Calculated properties

Co2 Mn1 Mo1 (space group No. 123)
functional: PBEsol+DMFT
largest lasting moment of a d shell in the paramagnet: 1.348 μB
largest instantaneous moment of a d shell: 2.414 μB

NbCo3NiAg (space group R3m)
functional: PET-OMat-S (machine-learned potential)
shear modulus (Hill average): 79.38 GPa
Young's modulus (Hill average): 207.4 GPa
highest zone-centre vibration of the computed cell: 357.8 cm⁻¹
energy of mixing from NbCo4Ag and NbNi4Ag in the F-43m structure: 9.400 meV/atom
Poisson's ratio (Hill average): 0.306
longitudinal speed of sound in a polycrystal: 5.491 km/s

C1 Mo2 N3 Nb2 (space group No. 156), vanadium-on-Nb substitution (site 2 of 2), 12.5% V doping
functional: optB88-vdW
density of states within about 0.4 eV of the Fermi level: 0.446 states/eV per atom

Au1 Ga2 Rh1 Sr1 (space group No. 129), neutral V_Sr, supercell size: 30 atoms
functional: DFT-PBEsol
density of states within about 0.4 eV of the Fermi level: 0.412 states/eV per atom

Nb1 Ta6(10-11) (space group No. 148), slab thickness = 8.2 Å
functional: r2SCAN+SOC
remark: doubtful: it includes the strain energy of another functional's geometry
surface energy: 2.84 J/m2

Ag1 Pd2 Zn6(10-10) (space group No. 189), slab thickness = 6.4 Å
functional: hybrid DFT (HSE06)
remark: doubtful: it includes the strain energy of another functional's geometry
surface energy: 1.16 J/m2

Ag1 Ga2 Sc2 (space group No. 127)
functional: optB88-vdW
density of states within about 0.2 eV of the Fermi level: 0.684 states/eV per atom

GdLa2O3, (10-10) film, about 9 Å thick (on the ordered crystal's own axes), with Y for the outermost La
functional: DFT-PBEsol
work function: 3.36 eV